Computed values

| Formula | Space group | Theory | Remark | Enthalpy of mixing ΔH_mix from the C2/m end members Ba3Sc2Bi4 and Ba3Al2Bi4 [meV atom⁻¹] |
|---|---|---|---|---|
| Ba3ScAlBi4 | Cm | MS0 | doubtful: it includes the strain energy of another functional's geometry | -18.89 |